First-principles data

crystal  symmetry  system  theory  remark  result
gas-phase reaction HfCp2Me2 + NH3 → HfCp2Me(NH2) + CH4  -  -  ωB97M(2)//PBE0-D3(BJ)  not checked against measurements  298 K reaction enthalpy -108.9 kJ/mol
Ir  Fm-3m  W on Ir's site at the top of the slip by 1/6[11-2] on (111)  RPBE on r2SCAN geometries  not checked against measurements  segregation energy at the site closest to the fault plane (negative = bound) 0.062 eV; E_seg at the most stable site near the fault, negative for binding -0.159 eV
rutile SnO2  P42/mnm  C on Sn's site, neutral, C relaxed off the site, like an interstitial beside a vacancy, 1e20 defects/cm³, averaged over directions  HSE06 (partly with r2SCAN force constants) + T-matrix and Boltzmann transport  the same calculation in r2SCAN missed its lab check  relative lowering of the 300 K lattice thermal conductivity 50 %; defect-induced thermal resistivity at 300 K 21 m K/kW
a-InGaZnO₄ at a low density of 4.75 g/cm³  -  Zn atom (bonded to 4 O; 3.22 Å from the defect) at interstitial H (charge -1; as a hydroxyl; nearest metals Zn at 2.4 Å, In at 2.6 Å, In at 2.6 Å, In at 2.9 Å and Zn at 3.2 Å)  HSE06 on r2SCAN geometries  such values missed their lab check; a learned potential made the glass; it may ionize in a larger cell; metals trap two of the electrons, and in HSE06 such forms are almost never as stable as charge +1; the sign means little, as η is near 1  C_Q(⁶⁷Zn) -21.4 MHz
asymmetric CSL boundary of fcc Cu with an S interstitial, Σ75, 52.2°, (3 4̄ 0)/(2 1̄1 10)  -  site ranked 57 of 62 from the most stable by a learned potential, 1.04 solute atoms per nm²  LAK + Landauer transport  the same calculation in r2SCAN missed its lab check on pure metals' clean boundaries; it moved off that site as it relaxed; may depend on the cell's size; may not be converged  change in specific resistance relative to the clean grain boundary 0.102 fΩ m²; RA 0.304 fΩ m²; average probability of electron reflection 26.2 %; area-normalized Landauer conductance 0.8612 ×10¹⁵ S/m²
α-quartz GeO2  P3121  N on O's site, charge +1, spin 1, about C1 symmetry, nucleus: N with 2 Ge at 1.93 to 1.95 Å, part of the defect and with the most spin  DD-PBE0 on HSE06 geometries  a lower, rearranged state exists  isotropic hyperfine parameter A_iso of ¹⁴N 34.1 MHz; b(¹⁴N) in A∥ = a + 2b -22.4 MHz; CQ(¹⁴N) -3.73 MHz; Voronoi spin population of the atom 1.867 electrons
amorphous InGaZnO_x (In/Ga/Zn molar ratio 1/3/6)  -  O atom (bonded to 2 In and 2 Zn; 3.04 Å from the defect) at an O vacancy (charge 0; the missing O was bonded to 4 Zn; nearest metals Zn at 1.6 Å, Zn at 1.7 Å, Zn at 1.8 Å, Zn at 1.9 Å and Zn at 2.7 Å)  HSE06 on r2SCAN geometries  such values missed their lab check; a learned potential made the glass  ¹⁷O QCC (C_Q) 1.52 MHz
amorphous-phase Ga₂O₃  -  O atom (bonded to 3 Ga; 3.93 Å from the defect) at interstitial H (charge +1; as a hydroxyl; nearest metals Ga at 2.3 Å, Ga at 2.4 Å, Ga at 2.4 Å, Ga at 2.8 Å and Ga at 3.0 Å)  r2SCAN meta-GGA  not checked against measurements; a learned potential made the glass; without the cell's charged background, about 0.2 eV higher per unit of positive charge; with the core hole its sign may differ  initial-state ΔBE(O 1s) vs. the O mean in the defect-free film 0.80 eV; initial-state chemical shift of the O 1s XPS binding energy from the same atom's defect-free value 0.36 eV
(1̄11) face of bare monoclinic ZrO₂  -  ordered monolayer of the phosphonic acid C11H25O3P (R-PO(OH)2 → RPO3H* + H*, R = undecyl, H* on a surface anion), 2.25 molecules per nm², 1 per cell  r2SCAN+rVV10 on rev-vdW-DF2 geometries  not checked against measurements; protons moved, so the layer isn't quite the equation's product  energy of reaction per attached molecule starting from the unfunctionalised substrate and the gas (negative if downhill) -4.52 eV
dehydrated amorphous SiO₂ with strained, exposed Si sites and 1.4 free OH/nm²  -  intact adsorbed SiMe3(OEt), coverage 0.69 per nm²  r2SCAN on r2SCAN+rVV10 geometries  one small patch, and a learned potential made the glass; the surface is metastable, as it has a lower form  adsorbate-induced vacuum level shift relative to the adsorbate-free surface -1.18 eV
thermal ALD of Rh on Rh(211) using sequential pulses of CpRh(C2H4)2, O₂ and H₂  -  doses: 10 Pa for 2 s then 100 Pa for 10 s then 100 Pa for 10 s, with 5 s purges  a mean-field microkinetic model on optB88-vdW//rev-vdW-DF2 (worse than guessing on published processes)  this model missed its lab check; every site acts as a step edge in the model; the precursor already loosens a ligand as it lands; the model has no sink for the precursor's carbon, so any that stays limits growth; no sign that the precursor is stable; saturation is unsure, as dense layers rebuild the surface  upper temperature limit of the ALD window (scanned from 50 to 400 °C) 400 °C
clean Ru(0001)  -  (cyclopentadienyl)tris(dimethylamido)hafnium adsorbed on a full inhibitor layer of N,N-dimethylaniline (bound by PhNMe2 → C8H10N* + ½ H2; 1.9 per nm²), 1.57 nm² cell  r2SCAN+rVV10  not checked against measurements  molecular adsorption energy (negative if bound) -0.87 eV
surface reaction CH₂OH(ads) → CHOH(ads) + H(ads) on C49-TiSi₂(021) with Si termination (lattice parameters a < c < b)  -  -  r2SCAN+rVV10//rev-vdW-DF2  not checked against measurements  ΔE_rxn (species adsorbed separately) 0.65 eV
aqueous deprotonation step [MoO₃(OH)]⁻ → [MoO₄]²⁻ + H⁺  -  -  ωB97M-V/C-PCM//B3LYP-D4 with no outer waters and a literature proton hydration energy  the same calculation in ωB97M-V/SMD missed its lab check  pKa (25 °C) 13.1
Si2Cl6 adsorbed on Si-terminated Mo3Si(110)  -  -  rev-vdW-DF2  -  adsorption zero-point energy difference, adsorbed minus free state 0.01 eV; net Bader charge of the adsorbate -0.18 e; work function shift on adsorption at 1 adsorbate per 1.35 nm² -0.33 eV; wavenumber of the stiffest harmonic adsorbate mode 569 cm-1
Cu₂O(100) surface bearing 5.6 bridging OH groups per nm², representing the native oxide of copper  -  reaction HfCl4 → HfCl3* + Cl* at a full inhibitor layer of butanethiol (bound by BuSH + OH* → C4H9S* + H2O; 5.6 per nm²), less one molecule per cell,, 1.43 nm² cell, gas at 10 Pa  transition-state theory on r2SCAN+rVV10  not checked against measurements; from a constrained structure, not a true saddle; the top may be a constrained point on the way into the layer; with estimated vibrations  lg(A/s⁻¹) for the forward reaction of the adsorbed reactant, T = 250 °C 12.2; decadic logarithm of the rate coefficient in s⁻¹ for reaction out of the adsorbed state at 250 °C 4.6
Pca2_1 Hf₀.₅Zr₀.₅O₂:Ca with 3.12% Ca on the cation sublattice and 1.56% compensating plus 3.12% uncompensated V_O on the O sublattice  -  stress-free, one quasi-random Zr16Hf15CaO61 cell, single domain, axis 1 the long one and 3 along the polarization as counted from fluorite  DFT (PBEsol)  not checked against measurements  elastic stiffness constant C44 78 GPa; elastic stiffness constant C55 78 GPa; elastic stiffness constant C66 110 GPa
clean Mo(110)  -  ordered monolayer of the amine C18H39N (R-NH2 → RNH2*, R = octadecyl)  rev-vdW-DF2  not checked against measurements; a small difference, which magnifies errors  incremental reaction energy per added molecule (3.58 → 4.09 nm⁻², negative if exothermic) -1.8 eV; incremental reaction energy per added molecule (4.09 → 4.77 nm⁻², negative if exothermic) -2.3 eV
fourth transition state in the aqueous cleavage of the Si-N bond of Si(NH2)3-NHSi(CH3)3 (a cluster model of SiCN) by HF with H3O⁺  -  3 further explicit waters, etchant at 1 mol/L, its parts already together, associative path; at this point: H transfer  ωB97M-V/SMD//B3LYP-D4  -  Si-N Wiberg bond order (bond to the leaving group) 0.58; IAO atomic charge at the Si centre 1.77 e; IAO partial charge of the leaving nitrogen atom -1.01 e
gas-phase reaction ZrCl3(OtBu) → ZrCl3 + OtBu  -  -  ωB97M(2)//PBE0-D3(BJ)  not checked against measurements  ΔH_diss(298 K) of the bond 506.1 kJ/mol
amorphous InGaZnO_x (In/Ga/Zn molar ratio 5/1/3)  -  H atom (neighbours In at 1.89 Å (which has 4 O), In at 2.06 Å (5 O); nearest O at 2.80 and 2.85 Å) at an O vacancy holding one H (charge +1; as H on metal; the missing O was bonded to 2 In and 1 Zn; nearest metals In at 2.1 Å, In at 2.1 Å, Zn at 2.2 Å, In at 3.2 Å and Zn at 3.2 Å)  HSE06 on r2SCAN geometries  such values missed their lab check, which had only other elements; a learned potential made the glass  electric quadrupole coupling constant C_Q of the ²H nucleus 0.050 MHz; EFG asymmetry parameter η 0.26
(010) surface of YF₃  -  reaction Y* + F* + CH3OH(g) → Y(OCH3)* + HF(g) at a top Y atom (originally bonded to 8 F), 1.66 nm² cell  r2SCAN+rVV10  not checked against measurements  ΔE of ligand uptake 0.52 eV
the gas-phase dissociative ionization e⁻ + Zn(GeH3)Cl → ZnCl⁺ + GeH3 + 2 e⁻  -  -  ωB97M-V//ωB97X-D3(BJ)  not checked against measurements  thermochemical threshold at 0 K 11.84 eV
aluminum (Al)  Fm3̄m  step along [011] on the (100) surface, unreconstructed, one layer high, from the vicinal (11 -1 1) surface with terraces 15.6 Å wide  DFT (PBEsol)  such dipoles came out smaller than the few measured ones  dipole moment per step-edge period μ_step (positive for a work function decrease) 0.069 D
amorphous In-Ga-Zn oxide (In:Ga:Zn = 2:1:1)  -  O atom (bonded to 1 In, 1 Ga and 2 Zn at 1.87 to 2.09 Å), defect-free, quenched sample 4  LAK on r2SCAN geometries  such values missed their lab check; a learned potential made the glass  ¹⁷O QCC (C_Q) 3.54 MHz
the gas-phase reaction Al(CH3CH(CH2)CH3)2(iPr-amd) → Al(CH3CH(CH3)NC(CH3)NCHCH3)(CH3CH(CH2)CH3)2 + CH3  -  iPr-amd: N,N'-diisopropylacetamidinate  RPBE//PBE0-D3(BJ)  not checked against measurements  ΔHr(T = 298 K) 255.8 kJ/mol
bare, unpassivated (110) RuAl  -  surface Ru atom (bonded to 6 Al and 4 Ru, and to N and Al of the adsorbate; 0.2 Å above the adsorbate-free surface's top heavy atom; one of 2 alike) beside intact adsorbed Al(NMe2)3, coverage 1.00 per nm²  r2SCAN ΔSCF on r2SCAN+rVV10 geometries  its lab check passed, but had no case like this  ΔBE(Ru 3d5/2) vs. the substrate peak 0.29 eV; initial-state component of the Ru 3d5/2 binding energy shift with respect to the substrate line 0.35 eV; final-state relaxation term in BE(Ru 3d5/2) − BE(substrate Ru 3d5/2) -0.06 eV
regular Al-Sn bond near the interface of amorphous Al2O3 on SnO(001)  -  0.7 Å into the SnO from interface 1, total charge 0, reaction: Al-Sn + H2 → Al-H + H-Sn  r2SCAN+rVV10 + transition-state theory with a kT/h prefactor  one path at one site in one model; the reactants have a lower arrangement; not checked against measurements  common logarithm of the forward rate coefficient in s⁻¹, with zero-point correction, at 125 °C -20.7; common logarithm of the forward rate coefficient in s⁻¹, with zero-point correction, at 400 °C -6.8
zinc blende GeSi  F4̄3m  substitutional Sb impurity at the Si site (Sb(Si))  r2SCAN with HSE06 band edges + a hydrogenic model with r2SCAN's band mass  this method missed its lab check  trap level Et − Ev (+/0) 1.07 eV; trap depth Ec − Et (+/0) 0.02 eV
reaction of the F⁻ anion with TiF₃–OTi(OH)₃ (model compound for TiO₂) that cleaves the Ti–O linkage in water  -  3 further explicit waters, etchant at 1 mol/L, a path on which the metal first binds the new group  LC-ωPBE-D3(BJ)/SMD//B3LYP-D4  this method missed its lab check; the metal has fewer neighbors than in many solids, so may react far more easily than its film; the metal may hold too few waters; ωB97M-V's barriers on metals are below measured ones; forms with a further bridge, which can be much lower, were left out  Gibbs free energy barrier at 25 °C (largest rise from the reactants or any preceding minimum) 44.1 kJ/mol; log10 of the per-bond transition state theory rate in s⁻¹ at 25 °C in 1 M etchant 5.1
δ-Ni₂Si(100) slab in which one Si atom 0.6 Å below the Ni-terminated surface is replaced by B  -  axes b < a < c  rev-vdW-DF2  this method missed its lab check on pure metals; the clean slab may be magnetic  E_form(B_Si) with respect to BH₃(g) − 3/2 H₂(g) and solid Si 0.45 eV
atomic I adlayer on Si-terminated tetragonal MoSi₂(112)  -  1.24 nm² cell  rev-vdW-DF2  -  work function at an adsorbate density of 4.8 nm⁻² 5.38 eV; average QTAIM (Bader) charge per adsorbate at 4.8 nm⁻² -0.41 e